Computed values

We ran r²SCAN+rVV10 on the reaction N-H* + ZrCl4 → N-ZrCl3* + HCl (first ligand exchange) on AlN(10-10), with one NH2 on each top Al and one H on each top N (0.93 nm² cell) and found that its zero-point correction to the adsorption energy before reaction is 0.03 eV.

When a single Au adatom at an A step (with a square microfacet) of Pd(111) is calculated with r²SCAN+rVV10 (remark: this method missed its lab check on barriers; the slab's magnetism may be an artefact), the hopping barrier on the upper terrace is 0.129 eV, the hopping barrier along the step's foot is 0.392 eV, the barrier for descending the step by a hop, from its upper edge is 0.444 eV, the Ehrlich-Schwoebel barrier by a hop (descent saddle less terrace saddle) is 0.297 eV, the barrier for descending the step by exchange, from its upper edge is 0.488 eV and the Ehrlich-Schwoebel barrier by exchange (descent saddle less terrace saddle) is 0.341 eV.

When the complex formed by a vacant O site and Zn incorporated on the Cu sublattice (VO–ZnCu) in cuprite copper(I) oxide (in its lowest form at each charge) is calculated with DD-r²SCAN (remark: not checked against measurements), the relaxation volume (charge +1, Fermi level at the valence band top) is -16.8 Å³, the relaxation volume (charge +1, Fermi level at the conduction band bottom) is -13.5 Å³, the slope of the formation energy with tensile biaxial strain in the (001) plane (charge +1, Fermi level at the valence band top) is 33 meV/% and the slope of the formation energy with tensile strain under uniaxial stress along [110] (charge +1, Fermi level at the valence band top) is 9 meV/%.

When the reaction Pt(CH2CHCH2)2* → Pt(CH2CHCH2)* + CH2CHCH2* on Si-terminated PtSi(011) (axes b < a < c) precovered with 5.7 Cl per nm² (1.58 nm² cell) is calculated with r²SCAN+rVV10//rev-vdW-DF2 (remark: the same calculation in rev-vdW-DF2 missed its lab check on clean surfaces' barriers; the saddle is mainly another motion than the bond's breaking), the activation barrier from the adsorbed reactant is 0.51 eV, the energy of the transition state relative to the gas-phase reactant is -0.32 eV and the energy of the transition state less that on the clean surface, both relative to the gas is 3.56 eV.

When an O atom (bonded to 2 In and 1 Ga; 3.62 Å from the defect) at interstitial H (charge +1; as a hydroxyl; nearest metals Ga at 2.5 Å, In at 2.5 Å, Ga at 2.8 Å, Zn at 2.9 Å and In at 2.9 Å) in amorphous In-Ga-Zn-O (In:Ga:Zn = 2:1:3) is calculated with LAK on r²SCAN geometries (remark: such values missed their lab check; a learned potential made the glass), the quadrupole coupling C_Q of ¹⁷O is 5.11 MHz.

We ran RPBE//rev-vdW-DF2 on the reaction Hf(NH3)CpCl* → HfCpCl* + NH3* on Hf/N-terminated HfN(100) (remark: this method puts whole depositions too far uphill) and found that its reaction energy (each species adsorbed separately) is -0.70 eV.

We ran HSE06 hybrid DFT on Ag incorporated on the Sb sublattice (AgSb) in stibnite antimony sulfide (on the 4c site with 6 S neighbours at a mean 2.84 Å) (remark: a lower state may be missing; less sure for a partly filled d or f shell) and found that its transition level above valence band (0/-2) is 0.54 eV and its transition level below conduction band (0/-2) is 1.29 eV.

When one Ar atom in amorphous MgSiO3 is calculated with PBE0-D3(BJ) on r²SCAN+rVV10 geometries (remark: not checked against measurements; a learned potential made the glass; in some cells a lower path may be missing, or one of the path's saddles is unconfirmed, so the barrier may be too low), the barrier to permeation (highest point of the easiest path through the glass, relative to the free gas, median over 5 cells) is 3.38 eV and the barrier to diffusion (highest point of the easiest path through the glass, relative to the lowest site, median over 5 cells) is 2.75 eV.

When a C atom (bonded to H and 2 C, and to 3 Co of the surface; one of 2 alike) of intact adsorbed Mo(C6H6)2 on bare Co(0001) (coverage 1.19 per nm²) is calculated with PBEsol ΔSCF on r²SCAN+rVV10 geometries (remark: its lab check passed, but had no case like this; partly dissociated, with a bond stretched by over 18%), the core-level C 1s binding energy (from the Fermi level, calibrated to one measured line) is 284.75 eV.

We ran rev-vdW-DF2 on an ordered monolayer of the phosphonic acid C11H25O3P (R-PO(OH)2 → RPO3H* + ½ H2, R = undecyl) on clean Ir(111) single-crystal surface (5.24 molecules per nm², 1 per cell) and found that its number of gauche bonds in the tails is 0 per cell, its mean number of bonds to the surface is 2 per molecule and its mean bond length from the molecule's O to the surface's Ir is 2.16 Å.

We ran PBEsol + harmonic transition-state theory on rescaled r²SCAN geometries and vibrations on I diffusing interstitially in tungsten (W) (No. 223) (remark: not checked against measurements; the small cell strains the interstitial, raising its energy; the small cell strains the saddle, raising its energy; most of the impurity would be trapped at vacancies, so a measured diffusivity would be lower) and found that its log10 of the diffusivity in m²/s (100 °C) is -18.1, its log10 of the diffusivity in m²/s (400 °C) is -13.1, its log10 of the diffusivity in m²/s (800 °C) is -10.9, its activation energy of diffusion (Arrhenius slope at 400 °C) is 0.81 eV and its log10 of the diffusion prefactor D0 in m²/s (400 °C) is -7.1.

When Ga incorporated on the Zr sublattice (GaZr) in monoclinic zirconium dioxide (charge +2, spin 3/2, about C1 symmetry, nucleus: Zr with 7 O at 2.02 to 2.29 Å, 2.29 Å from the atom with the most spin) is calculated with r²SCAN on HSE06 geometries (remark: a lower, rearranged state exists; the isotropic part is numerically unsure by about 3 MHz; the isotropic part lacks core polarization; in a test radical the isotropic part was over 25% off the all-electron value), the isotropic ⁹¹Zr hyperfine coupling a is 5.72 MHz.

We ran HSE06 hybrid DFT on the complex formed by Ta incorporated on the Hf sublattice and Al incorporated on the Zr sublattice (TaHf–AlZr) in ordered Hf0.5Zr0.5O2 (No. 7) (polar orthorhombic phase, Hf and Zr in alternate (001) planes, charge -1, spin 1/2, about C1 symmetry, nucleus: Al with 5 O at 1.82 to 2.06 Å, part of the defect, 3.86 Å from the atom with the most spin) and found that its quadrupole coupling eQVzz/h of ²⁷Al is 6.89 MHz, its field-gradient asymmetry η is 0.70 and its net spin on the atom (in its Voronoi cell) is 0.000 electrons.

We ran r²SCAN+rVV10 on 8-formula-unit perovskite SrZrO3 supercell with 1 La_Sr and 1 K_Sr (lowest arrangement found, stress-free, space group Pm, pseudocubic axes a ≤ b ≤ c) (remark: not checked against measurements; the cell is polar, so this may be a frozen ferroelectric's response; includes local shifts around the defects) and found that its ionic polarization from formal charges is 4.4 μC/cm².

When an O atom (bonded to 1 Ga and 3 Zn; 3.79 Å from the defect) at an O vacancy (charge +2; the missing O was bonded to 1 Ga and 3 Zn; nearest metals Zn at 2.1 Å, Zn at 2.3 Å, Zn at 2.5 Å, Ga at 3.1 Å and Zn at 3.3 Å) in amorphous Ga-Zn-O with Ga:Zn = 1:2 is calculated with r2SCAN meta-GGA (remark: such values missed their lab check; a learned potential made the glass; includes a lasting rearrangement of the glass), the quadrupole coupling C_Q of ¹⁷O is -2.45 MHz and the field-gradient asymmetry η is 0.49.

When the gas-phase protolysis Ga(CH3O)2F + CH3OH → Ga(CH3O)3 + HF is calculated with collision-limit rate theory on PBE0-D3(BJ)//ωB97X-D3(BJ) (remark: the same calculation in ωB97M-V missed its lab check on rates; no saddle was found, and the real rate may be far lower), the log10 of an upper bound on the rate constant in cm³ molecule⁻¹ s⁻¹ (100 °C, high-pressure limit) is -14.2, the log10 of an upper bound on the rate constant in cm³ molecule⁻¹ s⁻¹ (200 °C, high-pressure limit) is -13.4, the log10 of an upper bound on the rate constant in cm³ molecule⁻¹ s⁻¹ (300 °C, high-pressure limit) is -12.8 and the log10 of an upper bound on the rate constant in cm³ molecule⁻¹ s⁻¹ (400 °C, high-pressure limit) is -12.4.

When the reaction B(CH3)3(g) → B(CH3)2* + CH3* (dissociative adsorption; the two halves go to the two atoms of one dimer) at whichever two nearby dimer atoms give the lowest path (bare Si and bare Si) on clean silicon (001) surface with the 2×1 reconstruction (2.36 nm² cell) is calculated with r²SCAN+rVV10 (remark: so low a frequency is only rough), the lower bound on the transition state's imaginary frequency is 125 cm-1.

We ran RPBE//rev-vdW-DF2 on CH3OH* → CH3* + OH* on the Al/Cu-terminated θ-CuAl2(101) surface (remark: not checked against measurements) and found that its reaction energy (each species adsorbed separately) is -1.32 eV.

When a V_N–2F complex near the SiO2/GaN(1-100) interface (0.5 Å into the GaN from interface 1) is calculated with HISS (remark: one site in one model; its depth differs with its charge; the same calculation in HSE06 missed its lab check), the transition level above valence band of GaN (+1/-1) is 3.33 eV.

We ran CCSD(T)//ωB97X-D3(BJ) (ωB97X-V for some structures) on vapor-phase Si2H6 addition to MoOCl3 producing Mo(SiH3O)(SiH3)Cl3 (remark: not checked against measurements; its basis overbinds saddles with such heavy atoms, so the barrier is probably too low) and found that its activation enthalpy at 298 K (from separated reactants, doublet path) is 76.4 kJ/mol.

We ran r²SCAN+rVV10 on Na-substituted wurtzite ZnO, 4.17% on cation sites, with 2.08% of O sites vacant to compensate (stress-free, one quasi-random Zn46Na2O47 cell, uniform polarization reversal through the layered hexagonal structure) (remark: not checked against measurements) and found that its switching barrier is 82.3 meV per formula unit, its energy of the reversed state relative to the start, with the dopants left in place is 1.2 meV per formula unit and its spontaneous polarization (half the charge switched along c) is 81.2 μC/cm².

We ran r²SCAN+rVV10 on the reaction Zn-O + HBr → Zn-Br + H-O of one molecule with one Zn-O bond in InGaZnO4 (amorphous) (at one 2.01 Å bond picked as typical, with the attacked Zn bonded to 4 O, and the leaving O to 2 Zn and 2 In at angles of 107°, 118° and 127° to the bond, in the product) (remark: a learned potential made the glass; other bonds change too; the molecule falls apart with no barrier) and found that its Bader charge of the attacked Zn is 1.28 e, its Bader charge of the leaving O is -1.31 e, its Bader charge of the molecule's Br is -0.59 e and its Bader charge of the transferred H is 0.59 e.

When a shorted capacitor of wurtzite AlN (0001) between Pt(111) electrodes (8 cation planes thick, fcc Pt strained to fit the film, single domain, with 1/3 O added for each outermost cation at its top interface, polarized away from the top interface, planes counted from the interface that the polarization points away from) is calculated with r²SCAN+rVV10 (remark: not checked against measurements; an electrode reconstructed; an interface reacted), the mean cation Bader charge in cation plane 1 is 2.41 e, the mean cation Bader charge in cation plane 2 is 2.40 e, the mean cation Bader charge in cation plane 3 is 2.40 e, the mean cation Bader charge in cation plane 4 is 2.40 e, the mean cation Bader charge in cation plane 5 is 2.40 e and the mean cation Bader charge in cation plane 6 is 2.40 e.

When an H atom (of a hydroxyl; nearest O at 0.974 and 2.05 Å; its O has In at 2.19 Å (which has 5 O), In at 2.31 Å (6 O), In at 2.47 Å (5 O)) at interstitial H (charge +1; as a hydroxyl; nearest metals In at 2.6 Å, In at 2.7 Å, In at 3.1 Å, In at 3.3 Å and In at 3.4 Å) in a-In2O3 is calculated with HSE06 on r²SCAN geometries (remark: such values missed their lab check, which had only other elements; a learned potential made the glass; includes a lasting rearrangement of the glass), the quadrupole coupling C_Q of ²H is 0.276 MHz and the field-gradient asymmetry η is 0.06.

When Rh incorporated on the Ti sublattice (RhTi) in antiferrodistortive STO (net spin 1 μB at charge 0 and 0 μB at charge -1) is calculated with HISS (remark: depends on the cell's size; may include a distortion of the host itself; such values missed their lab check), the relaxation energy (charge 0, from the geometry of charge -1) is 0.93 eV, the Huang Rhys factor (charge 0, from the geometry of charge -1) is 22, the effective phonon energy (charge 0, along the 0/-1 configuration coordinate) is 33 meV, the relaxation energy (charge -1, from the geometry of charge 0) is 0.95 eV, the Huang Rhys factor (charge -1, from the geometry of charge 0) is 21 and the effective phonon energy (charge -1, along the 0/-1 configuration coordinate) is 36 meV.

When a vacant O site with 2 additional H near the a-HfO2/a-SiO2 interface (model #2) (1.0 Å into the amorphous HfO2 from interface 1) is calculated with r2SCAN meta-GGA (remark: one site in one model; a metastable level in HSE06; the passivant doesn't stay bonded at the defect; a nearby site is lower; a lower state of another sort isn't counted; the same calculation in HSE06 missed its lab check), the transition level above valence band of amorphous HfO2 (+4/+3) is 3.28 eV.

When a substitutional Rh atom (RhGe) in germanium (Ge) (in its lowest form at each charge) is calculated with HSE06 hybrid DFT (remark: the spin is unsure), the lowest principal value of the elastic dipole (positive if it expands the crystal) (charge -1, Fermi level at the valence band top) is -8.6 eV, the middle principal value of the elastic dipole (positive if it expands the crystal) (charge -1, Fermi level at the valence band top) is -6.8 eV and the highest principal value of the elastic dipole (positive if it expands the crystal) (charge -1, Fermi level at the valence band top) is 8.2 eV.

We ran r²SCAN+rVV10 on one CH4 molecule in As2Se3 (amorphous) (at one cell's bottleneck, centred 2.14 Å from the nearest atom of the undisturbed glass, closest contact H to As 2.55 Å, at the transition state) (remark: a learned potential made the glass; one of the path's saddles is unconfirmed, so the barrier may be too low; a lower path may be missing) and found that its harmonic wavenumber of the guest with the glass held still (highest mode) is 3150 cm-1, its harmonic wavenumber of the guest with the glass held still (2nd highest mode) is 3140 cm-1, its harmonic wavenumber of the guest with the glass held still (3rd highest mode) is 3110 cm-1, its harmonic wavenumber of the guest with the glass held still (4th highest mode) is 2990 cm-1, its harmonic wavenumber of the guest with the glass held still (5th highest mode) is 1520 cm-1 and its harmonic wavenumber of the guest with the glass held still (6th highest mode) is 1510 cm-1.

We ran PBEsol at r²SCAN's lattice on the complex formed by the F interstitial and Mg incorporated on the Si sublattice (F(i)–Mg(Si)) in 4H-silicon carbide (No. 186) (4H polytype, charge -1, C1 but nearly Cs symmetry, local vibrational mode: the 2nd highest of 6 found about its light atoms, mostly of atoms other than the defect's F and Mg) (remark: the structure changed as it relaxed; further local modes may be missing; may lie within the host's longitudinal optical band) and found that its harmonic wavenumber is 976 cm-1.

When a layer of atomic O on the Si-terminated Mo3Si(110) surface (10.3 O atoms/nm²) is calculated with rev-vdW-DF2 (remark: this method missed its lab check on pure metals), the mean adsorption energy per O atom (O taken from gaseous H2O minus H2, negative if exothermic) is -0.81 eV.

When a vacant Zr site (VZr) in zircon (ZrSiO4) (net spin 1 μB at charge -1 and 0 μB at charge -2) is calculated with HSE06 hybrid DFT (remark: one charge is never the lowest (negative U); such values missed their lab check), the relaxation energy (charge -1, from the geometry of charge -2) is 1.12 eV, the Huang Rhys factor (charge -1, from the geometry of charge -2) is 22, the effective phonon energy (charge -1, along the -1/-2 configuration coordinate) is 43 meV, the relaxation energy (charge -2, from the geometry of charge -1) is 1.52 eV, the Huang Rhys factor (charge -2, from the geometry of charge -1) is 27 and the effective phonon energy (charge -2, along the -1/-2 configuration coordinate) is 52 meV.

We ran RPBE-D3//r²SCAN+rVV10 on MeOH adsorbed on hydroxylated MgO(111), with 13.1 bridging OH per nm² (coverage 1.09 per nm², intact) (remark: not checked against measurements) and found that its adsorption energy (negative if bound) is -0.60 eV.